| Compound | Symmetry | Functional | Result |
|---|---|---|---|
| Sc2NbAlC | P4/mmm | DFT-PBEsol | resistivity times mean free path, ρλ (in the basal plane) 15.58 10⁻¹⁶ Ω m²; resistivity times mean free path, ρλ (along c) 12.72 10⁻¹⁶ Ω m²; Poisson's ratio (Hill average) 0.216; longitudinal speed of sound in a polycrystal 7.653 km/s; transverse speed of sound in a polycrystal 4.607 km/s; elastic Debye temperature 593.2 K |
| W2Ge | P-3m1 | DFT-PBEsol | resistivity times mean free path, ρλ (in the basal plane) 12.95 10⁻¹⁶ Ω m²; resistivity times mean free path, ρλ (along c) 6.018 10⁻¹⁶ Ω m² |